Simulation summary

formula & space group & system & method & lowest optical phonon at the zone centre (negative if imaginary) [cm⁻¹] \\
\hline
BaBiFMg & No. 129 & (001) in-plane biaxial strain of +1% & PBEsol & 57.06 \\
Au3AsSe4 & P-43m & - & LDA & 13.82 \\
MgO$_{6}$P$_{2}$ & No. 12 & - & HISS+SOC & -306.2 \\
CdHg$_{3}$Rh$_{2}$ & No. 65 & - & HSE06 & 61.50 \\